Q: What does GGA-PBEsol give for Ba2 Co1 Cu2 O2 S1 Se1 (space group Cmmm)?
A: The mean nearest-neighbour (NN) distance of selenium for a coordination number of 4 is 2.466 Å.

Q: What does HSE give for Li4Ga4S4TeSe3 (space group P1)?
A: The mean nearest-neighbour (NN) distance of selenium for a coordination number of 4 is 2.496 Å.